First-principles data

Crystal	Space group	Case	Theory	Net moment [μB/atom]
VSn3Se8	P-3m1	-2.25% biaxial strain in the (0001) plane	DFT-LDA	0.09
F7KTi2	Cmmm	-	HSE06 hybrid DFT	0.20
AlFeGe	Pnma	-	r²SCAN+SOC	0.33
GaMnPd2	Fm-3m	on the lattice of Co2MnGa	r²SCAN-L	0.94
MnSe4W	C2/m	-	HSE06 hybrid DFT	0.47
CoNbSe2	P-4m2	+1.2% biaxial strain in the (001) plane	r²SCAN+rVV10	0.15
C4CoCuN4Se4	I-4	-	DFT (PBEsol)	0.28
Mn2Se4Sn	I-42m	-	DD-r²SCANH	0.00
In8Mn3Nb	P3m1	at 10 GPa	r2SCAN meta-GGA	0.95
Rb3OsSe4	I4/mmm	-	HSE06 hybrid DFT	0.15
MnCoSb3	Cmmm	-	rev-vdW-DF2	0.64
CCr2N3Zr2	Imm2	spins ferromagnetic	DFT (PBEsol)	0.14